DFT results

| crystal | space group | method | result |
|---|---|---|---|
| C6H7ClN2O2 | #2 | r²SCAN+rVV10 | bulk modulus B 19 GPa |
| Hf5TaCo6 | #71 | r2SCAN meta-GGA | net magnetic moment μ 0.6 Bohr magnetons per atom |